Compound; Space group; Case; Theory; Remark; Result
tetragonal Ta₃Mo; P4/nmm; -; EAM (force field); -; volume 17 Å³/atom
(1 0 0) tetragonal Y₂ZrP₃ surface; I4/mmm; 9.7 Å film; HSEsol+SOC; doubtful: it includes the strain energy of another functional's geometry; surface energy 1.6 J/m2
orthorhombic HfRhZn₂; Cmm2; -; r2SCAN; -; density of states within about 0.4 eV of the Fermi level 0.537 states/eV per atom
(10-11) rhombohedral Cu₃Al₂ surface; R-3m; 4.7 Å film; r2SCAN; -; "mean distance to the nearest neighbour 2.468 Å; distance between the film's outermost nuclei 3.624 Å; shortest distance between two atoms 2.447 Å"
(10-10) trigonal cobalt antimonate surface; P-31m; 9.0 Å film; HSE06; not the ground state; net moment 0.3 μB/atom
Nb2CN; P-6m2; As substituting for N (site 2 of 2), 1 in 12; MACE-MPA-0 (machine-learned potential); -; substitution energy 4.1 eV
trigonal Ti₅V₇; P-3m1; Zr-on-Ti substitution (Zr_Ti) (next to 6 V), 1 in 15; SG4; -; density of states within about 0.4 eV of the Fermi level 1.857 states/eV per atom
tetragonal CaPdIn₅; P4/mmm; -; PBEsol; -; density of states within about 0.4 eV of the Fermi level 0.351 states/eV per atom
Ca2LaTaO6; C2/m; -; PBEsol; -; calculated smallest direct gap 3.618 eV
PbFCl-type calcium hydride chloride; P4/nmm; -; HSE06; -; "calculated widest gap near the Fermi level 5.033 eV; calculated gap between filled and empty levels 5.033 eV"
(0 1 0) monoclinic Sr₂AlGeP surface; P2₁/m; 8.5 Å film; r²SCAN+SOC; doubtful: it includes the strain energy of another functional's geometry; surface energy 0.7 J/m2
orthorhombic Zr₆N₂O; Pnnm; -; PBEsol; -; density of states within about 0.4 eV of the Fermi level 0.695 states/eV per atom
monoclinic Ba₃In₂AsP₃; Cm; -; r2SCAN; -; volume 30 Å³/atom
rhombohedral LaCu₃S₃; R-3; Ti-on-La substitution (Ti_La), 1 in 4; N12; -; "net spin moment of the cell 1.001 μB; largest spin moment on one atom 0.829 μB"
Zn4STe3; R3m; neutral S vacancy, 32-atom cell, from the pure elements; HSE06; doubtful: it includes the strain energy of another functional's geometry; defect formation energy 3.2 eV
cubic Sc₆Al₂O; Fm-3m; Se-on-O substitution (Se_O), 1 in 4; LDA; -; density of states within about 0.4 eV of the Fermi level 1.002 states/eV per atom
trigonal Li₃PrSb₂; P-3m1; -; SevenNet-l3i5 (machine-learned potential); -; volume 23 Å³/atom
orthorhombic Cs₂Te₃; Immm; -; HSEsol; -; calculated band gap 1.2 eV
FePt4Zn; P4/mmm; -; PBEsol; -; calculated band gap 0.0 eV
monoclinic MnSnSe₄; C2/m; isolated sheet, 1 layer; optB86b-vdW; -; work function 5.8 eV
tetragonal TiCo₅Al₄; P4/mmm; -; PBEsol; -; energy of formation -0.6 eV/atom
orthorhombic Cu₂CdSiS₄; Pmn2₁; Se-on-Cu substitution (Se_Cu), 1 in 8; SCAN+rVV10; doubtful: it includes the strain energy of another functional's geometry; substitution energy 2.4 eV
orthorhombic Mg₄La₂PdAu; Amm2; Cu-on-Au substitution (Cu_Au), 1 in 4; r2SCAN; -; "lattice constant a 8.237 Å; lattice constant b 4.473 Å; lattice constant c 10.47 Å; mean distance from the doped site to its 9 nearest neighbours 2.911 Å; change in volume per atom -0.663 %"
rhombohedral Te₂As₂S; R-3m; isolated sheet, 1 layer; HSE12s; -; electron affinity 3.8 eV
monoclinic Al₃PSb₂; Pm; -; r2SCAN; -; "lattice constant a 7.276 Å; lattice constant b 4.198 Å; lattice constant c 10.27 Å"
(1 0 0) tetragonal ZrCu₂Si₂ surface; I4/mmm; 11.2 Å film; PBEsol; -; density of states within about 0.2 eV of the Fermi level 0.438 states/eV per atom
orthorhombic Ca₈BiSbTe₄Br₂; C222; -; r²SCAN+D4; -; mean electron mass 0.35 m_e
monoclinic Mn₃CuFe₂Ge₆; C2/m; -; PBEsol; -; net moment 0.6 μB/atom
CuO₂Br; -; slab cut parallel to the (11-20) plane, about 9 Å thick (on the ordered crystal's own axes), with Ni for the outermost Cu; PBEsol; -; "density of states within about 0.2 eV of the Fermi level 0.660 states/eV per atom; spin polarisation near the Fermi level -0.16 %; largest spin moment on one atom 0.713 μB"
(1 0 1) tetragonal Ba₂Ag surface; I4/mmm; 11.7 Å film; r2SCAN; -; "mean distance to the nearest neighbour 3.328 Å; distance between the film's outermost nuclei 10.95 Å; shortest distance between two atoms 3.297 Å"
(1 0 0) orthorhombic Pd₄Sn surface; Fdd2; 9.6 Å film; MACE-MPA-0 (machine-learned potential); doubtful: the cells may differ in a second way, such as a distortion that only some of them made, so their differences needn't come from the stated change; surface energy 1.0 J/m2
(0 1 0) orthorhombic Zr₂TiIr₂In₃ surface; Amm2; 19.3 Å film; r²SCAN+SOC; -; density of states within about 0.2 eV of the Fermi level 0.513 states/eV per atom